Calculated properties

Heusler MnFe2Al (Fm-3m), (110) surface, 6.0 Å film by PBEsol (remark: not the ground state) → near-Fermi-level density of states (DOS, window half-width ≈ 0.2 eV) 1.564 states/eV per atom, spin polarization near the Fermi level 10.83 %, largest atomic spin magnetic moment 1.709 Bohr magnetons
Sc$_3$IrGa$_5$ (P-62m) by PBEsol → min. optical phonon freq. at Γ (imag. as negative) 102.6 cm-1